Al4Sb3As in P3m1 was studied in PET-MAD-S 1.6 (machine-learned potential), where its lowest optical phonon at the zone centre (negative if imaginary) equals 44.35 cm⁻¹.